First-principles data

compound & symmetry & functional & V/N [Å3/atom] \\
\hline
KZnSH & R-3m & PBEsol & 19.1 \\
RbBaF$_{3}$ (rubidium barium fluoride) & R3c & HSE06 & 23.9 \\
Ag$_{3}$AuTeSe & R3 & PBEsol & 22.8 \\
TaRhSn intermetallic & F$\bar{4}$3m & PET-OMat-S (machine-learned potential) & 19.8 \\